## bare (010) β-Ga2O3, surface Ga atom (bonded to 3 O, and to F of the adsorbate; 0.1 Å below the adsorbate-free surface's top heavy atom; Ga-O 1.80 to 1.88 Å, Ga-adsorbate F 1.89 Å) beside reacted HF (split into F (on Ga) and H (on O)), coverage 0.73 per nm²
PBEsol ΔSCF on r²SCAN+rVV10 geometries results
remark: its lab check passed, but had no case like this; the surface is metastable, as it has a lower form; other products may be lower
Ga 2p3/2 CLS relative to the substrate component: 1.04 eV